Task: estimate the harmonic transition-state theory on RPBE//rev-vdW-DF2 result for the reaction HI* → H* + I* on Rh(111) precovered with 2.5 Me-amd per nm² (1.57 nm² cell, Me-amd: N,N'-dimethylacetamidinate) (remark: the saddle is mainly another motion than the bond's breaking; the reactant is unbound in this method, so this means little).
Answer: decadic logarithm of the forward rate coefficient in s⁻¹ at 200 °C 11.7, decadic logarithm of the forward rate coefficient in s⁻¹ at 300 °C 11.9 and decadic logarithm of the forward rate coefficient in s⁻¹ at 400 °C 12.0

Q: What does HSE06 ΔSCF on r2SCAN+rVV10 geometries give for a surface Ge atom (bonded to 3 Ge, and to Al of the adsorbate; 0.3 Å below the adsorbate-free surface's top heavy atom) beside reacted AlEt3 (split into C4H10Al (on Ge) and C2H5 (on Ge)) on clean Ge(100)-p(2×2) with buckled dimers (coverage 0.78 per nm²) (remark: its lab check passed, but had no case like this; a 3p hole stands in for the 3d one; other products may be lower)?
A: The binding energy Eb of the germanium 3d5/2 level with respect to the vacuum level of the surface without adsorbates (calibrated to one measured line) is 33.64 eV and the ΔEB(Ge 3d5/2) relative to the substrate line is -0.18 eV.

Q: What does HSE06 on r2SCAN geometries give for Mo-doped ZnO (P63mc, 6.25% of Zn sites substituted, 2.6×10²¹ cm⁻³) (periodic array of neutral dopants, at the undoped r2SCAN lattice, site symmetry m, no spin-orbit coupling) (remark: not checked against measurements; another form is close in energy, and other methods may prefer it; the conduction band edge is ill-defined)?
A: The doping-induced shift of the lowest sublevel of the split conduction band edge (majority spin) is -0.535 eV, the fraction of the majority-spin conduction-band-edge spectral weight in the lowest of its split levels is 70 %, the doping-induced shift of the second-lowest sublevel of the split conduction band edge (majority spin) is 0.180 eV and the spectral weight of the second-lowest CBM-derived level (majority spin) is 22 %.

Q: What does r2SCAN+rVV10//rev-vdW-DF2 give for the reaction Pt(CH3)2(CO)* → Pt(CH3)(CO)* + CH3* on Pt(111) (remark: the same calculation in rev-vdW-DF2 missed its lab check)?
A: The activation energy from the adsorbed reactant is 0.47 eV.

Q: What does LAK on r2SCAN geometries give for Sn-doped GaN (P63mc, 2.78% of N sites substituted, 1.2×10²¹ cm⁻³) (periodic array of neutral dopants, at the undoped r2SCAN lattice, no spin-orbit coupling) (remark: not checked against measurements)?
A: The total magnetic moment per dopant is 1 μB, the atom-resolved magnetic moment M(Sn) is 0.34 μB and the magnetization on the sites adjacent to Sn is 0.15 μB.

Q: What does HSE06 at r2SCAN's lattice give for Zr on La's site next to interstitial H in hexagonal La2O3 (P-3m1) (charge 0, C1 but nearly Cs symmetry, local vibrational mode: the 2nd highest of 5) (remark: the structure may be metastable in r2SCAN)?
A: The ω_harm (70-site cell, 1 k-point) is 946 cm^-1.

Task: estimate the DFT-r2SCAN result for an extra Ir atom in amorphous CaMgSi2O6 (Fermi level at mid-gap) (remark: not checked against measurements; a learned potential made the glass).
Answer: preferred charge state 0.00 e

Q: What does DFT-HSE06 give for a selenium vacancy in 2H-WSe₂ (net spin 0 μB at charge 0 and 1 μB at charge -1) (remark: such values missed their lab check)?
A: The Franck–Condon shift dFC in charge state 0, from the geometry of charge state -1 is 0.11 eV, the dimensionless Huang–Rhys coupling constant S for the defect relaxing in charge state 0 from its charge -1 geometry is 8.2, the effective phonon energy ħΩ in charge state 0, along the 0/-1 configuration coordinate is 14 meV, the Franck–Condon shift dFC in charge state -1, from the geometry of charge state 0 is 0.12 eV, the dimensionless Huang–Rhys coupling constant S for the defect relaxing in charge state -1 from its charge 0 geometry is 8.5 and the effective phonon energy ħΩ in charge state -1, along the 0/-1 configuration coordinate is 14 meV.

Task: estimate the r2SCAN+rVV10 result for SiH3(NMe2) adsorbed on GaAs(100)-(2×2), ending in As-S pairs (coverage 0.78 per nm², intact) (remark: not checked against measurements).
Answer: E_ads (negative for stable adsorption) -0.54 eV

Q: What does RPBE ΔSCF on r2SCAN+rVV10 geometries give for an F atom (bonded to Ti, and to Ti of the surface; one of 2 alike) of intact adsorbed TiF4 on bare C54-phase TiSi₂(001) (coverage 0.64 per nm²) (remark: its lab check passed, but had no case like this; the thin slab distorts; the surface is metastable, as it has a lower form)?
A: The F 1s BE (vs. EF, one-point calibration to experiment) is 684.69 eV.

Q: What does DFT-r2SCAN give for the Cl-O complex (substitutional Cl and off-center substitutional O on two Ni sites) in Al1 Ni1 (Pm3̄m) (CsCl type structure, 108-site supercell, 5.19 Å apart, on lattice sites 4.05 Å apart, sharing no host neighbours, O beside 4 Al and 1 Ni) (remark: not checked against measurements; may include binding to the vacancy beside O; the interaction reaches far, so further shells and periodic images may matter)?
A: The binding energy (positive for attraction) is 0.036 eV.

Q: What does LAK ΔSCF on r2SCAN geometries give for an In atom (with a share of the trapped electrons; neighbours O at 2.17, 2.18, 2.19 and 2.20 Å; nearest metal Ga at 2.63 Å; 1.56 Å from the defect) at an O vacancy (charge 0; the missing O was bonded to 1 In, 2 Ga and 1 Zn; nearest metals In at 1.6 Å, Ga at 1.7 Å, Ga at 2.3 Å, Zn at 2.8 Å and Ga at 3.4 Å) in a-In–Ga–Zn–O with cation ratio In:Ga:Zn = 2:3:1 (remark: not checked against measurements; a learned potential made the glass)?
A: The EB(In 3d) − ⟨EB(In 3d, defect-free film)⟩ is -0.45 eV.